Simulation summary

a-HfO₂ slab with 6.7 surface OH per nm², Hf(NO3)4 adsorbed on a full inhibitor layer of butanethiol (bound by BuSH + OH* → C4H9S* + H2O; 3.3 per nm²), 1.19 nm² periodic slab model by rev-vdW-DF2//r2SCAN+rVV10 (remark: not checked against measurements; includes a rearrangement of the surface; one patch of a glass that a learned potential made) → molecular adsorption energy (negative if bound) -0.95 eV
bare TiN(100) surface, tricarbonyl(cycloheptatriene)molybdenum adsorbed on a full inhibitor layer of bis(dimethylamino)dimethylsilane (bound by SiMe2(NMe2)2 → SiC4H12N* + C2H6N*; 1.1 per nm²), less one molecule per cell,, 1.78 nm² periodic slab model by r2SCAN+rVV10 (remark: not checked against measurements) → molecular adsorption energy (negative if bound) -2.17 eV